Formula  Space group  System  Theory  Remark  Result
PbSi₅N₈  No. 166  ε_biax = +1.5% in the (0001) plane  GFN1-xTB (tight binding)  -  strain energy Es 6.106 meV atom⁻¹; average in-plane stress (tensile positive) 6.558 GPa
MgZn₃O₄  No. 121  ε_biax = -0.75% in the (001) plane  PET-OMAD-S (machine-learned potential)  -  strain energy Es 0.422 meV atom⁻¹; average in-plane stress (tensile positive) -0.781 GPa
Ni₄SiGe₃  No. 31  -1.5% axial strain in the [001] direction  LDA  doubtful  strain energy Es 1.155 meV atom⁻¹
tetragonal zirconium oxysulfide  No. 129  ε_biax = +2% in the (001) plane  SevenNet-l3i5 (machine-learned potential)  -  strain energy Es 9.268 meV atom⁻¹; average in-plane stress (tensile positive) 5.269 GPa
SnSi₃  No. 42  +3.6% shear, axes [100] and [001]  PBEsol  -  strain energy Es 3.757 meV atom⁻¹; tangential stress 1.364 GPa
Y₃TaO₇  No. 20  +3.38% shear, axes [010] and [001]  PBEsol  -  strain energy Es 4.724 meV atom⁻¹; tangential stress 3.415 GPa
SnSi₅C₄Ge₂  No. 156  ε_biax = +3% in the (101̄0) plane, all other strains zero  PET-MAD-S 1.6 (machine-learned potential)  -  strain energy Es 25.36 meV atom⁻¹; average in-plane stress (tensile positive) 8.745 GPa
rutile vanadium dioxide  -  -1% axial strain in the [001] direction  PET-OMat-S (machine-learned potential)  doubtful: it relaxed to a cell whose proportions differ from the given one's by over 8%  strain energy Es 0.865 meV atom⁻¹; σ_uniaxial (tensile > 0) -2.542 GPa
Pb₄SeTe₃  No. 166  ε_biax = +2.4% in the (0001) plane  CHGNet 0.3.0 (machine-learned potential)  -  strain energy Es 2.375 meV atom⁻¹; average in-plane stress (tensile positive) 0.485 GPa
cobalt  No. 225  +1.5% axial strain in the [111] direction  MACE-MPA-0 (machine-learned potential)  -  strain energy Es 2.609 meV atom⁻¹; σ_uniaxial (tensile > 0) 5.046 GPa
cubic Ba2BiTaO6  Fm-3m  +1% uniaxial strain along [111]  PBE  -  strain energy Es 0.473 meV atom⁻¹; σ_uniaxial (tensile > 0) 0.877 GPa
Mn₃Co₃Sn₂  No. 99  +2.25% strain along the [100] axis, no transverse cell relaxation  SevenNet-l3i5 (machine-learned potential)  not the ground state  strain energy Es 1.976 meV atom⁻¹; σ_uniaxial (tensile > 0) 2.156 GPa
W₄Mo₃  No. 12  +1.5% strain along the [001] axis, no transverse cell relaxation  EAM (force field)  -  strain energy Es 5.238 meV atom⁻¹; σ_uniaxial (tensile > 0) 6.951 GPa
mercury sulfide  No. 186  ε_biax = -1% in the (101̄0) plane  SevenNet-l3i5+D3(BJ) (machine-learned potential)  -  strain energy Es 0.923 meV atom⁻¹; average in-plane stress (tensile positive) -0.566 GPa
GeBiSbTe4  -  sheet, +1.5% uniaxial strain along a shortest lattice vector  PET-MAD-S 1.6 (machine-learned potential)  -  strain energy Es 1.114 meV atom⁻¹; σ2D (uniaxial, tensile positive) 1.031 N/m
WMo₂Re₂S₁₀  -  free-standing 2D crystal, strained +3.6% along both in-plane axes  PET-OMat-S (machine-learned potential)  -  strain energy Es 33.42 meV atom⁻¹; mean normal membrane stress (tension positive) 4.720 N/m